Computed values

* Cu2CdSiSeS3 [Cm], (111) surface, ending in Cu over S, from the bulk band edges: DFT (r2SCAN) ionization potential (IP) 5.30 eV
* Mg3MoO6 [R3], (11-20) surface, ending in 2 O over O, from the bulk band edges: hybrid DFT (HSE06) ionization potential (IP) 8.35 eV
* C14H6K2O18Tb2 [P-1], (001) surface, terminated by O over O and C, from the bulk band edges: r2SCAN+rVV10 (remark: 4f levels left out) ionization potential (IP) 7.31 eV
* AgCuGa2Se4 [I-4], (110) surface, terminated by Se over CuGa, from the bulk band edges: DFT (r2SCAN) ionization potential (IP) 5.33 eV